Calculated properties

formula	case	method	remark	Arrhenius activation energy of the reaction from the adsorbed state (250 °C) [eV]	log10 of the rate constant of the reaction from the adsorbed state in s⁻¹ (250 °C)	log10 of the reverse rate constant in s⁻¹ (250 °C)	log10 of the reaction probability per collision (250 °C)
a-SiO<sub>2</sub> with a surface OH coverage of 4.1 per nm²	reaction [C2H3O2]* + Zr(NMe2)4 → NMe2* + [C2H3O2]Zr(NMe2)3 (Zr(NMe2)4 = tetrakis(dimethylamido)zirconium) at a full inhibitor layer of acetic acid (bound by AcOH + OH* → C2H3O2* + H2O; 3.4 per nm²), supercell area 1.45 nm², p<sub>gas</sub> = 10 Pa	transition-state theory on rev-vdW-DF2//r²SCAN+rVV10	not checked against measurements; from a constrained structure, not a true saddle; one patch of a glass that a learned potential made; the slab has a lower form; with estimated vibrations	0.37	9.6	4.8	-5.4